Computed values

α-cristobalite SiO2(101) with 4.9 single silanols per nm², band of the O-H stretch of hydrogen-bonded OH bonded to Si (the lower in wavenumber of 2 such; one mode per cell) at the reacting site after the step Mg-O-H* + Hf(NMe2)4 → Mg-O-Hf(NMe2)3* + HNMe2 (earlier: MgCp2 binds at O-H and loses Cp as CpH, then H2O replaces the grafted group's Cp with OH, releasing CpH), 1.6 nm² cell; DFT-PBEsol (remark: such values missed their lab check in r2SCAN+rVV10; the product may have lower forms); harmonic normal-mode frequency 2419 cm-1
AlN(10-10) slab with a single H adsorbed on every top-layer N and a single NH2 on every top-layer Al, band of the bend of NH bonded to three Al (the 4th highest in wavenumber of 4 such; one mode per cell) at the reacting site after the step N-H* + HfCl4 → N-HfCl3* + HCl, 0.9 nm² surface cell; DFT-PBEsol (remark: the product may have lower forms); harmonic normal-mode frequency 907 cm-1
hydroxylated α-Al2O3(0001) slab bearing 15.3 bridging OH per square nanometer of surface, band of the bend of OH bonded to two Al (mixed with the bend of OH bonded to two Al and Ru; the lower in wavenumber of 2 such; one mode per cell) at the reacting site after the step O-H* + Ru(EtCp)2 → O-Ru(EtCp)* + EtCpH, 1.4 nm² surface cell; rev-vdW-DF2 (remark: such values missed their lab check in r2SCAN+rVV10; the product may have lower forms; less sure, as it couples to atoms that were held); harmonic normal-mode frequency 598 cm-1
pristine Si(001)(2×1), band of the bend of SiH bonded to Ge and two Si (2 modes per cell) at the reacting site after the step SiHCl3(g) → SiCl3* + H* (at the two atoms of one dimer (bare Si and bare Ge)), 2.4 nm² surface cell; r²SCAN+rVV10 (remark: the product may have lower forms); mean harmonic wavenumber weighted by IR intensity 616 cm-1; ν̃_harm with H replaced by ²H 458 cm-1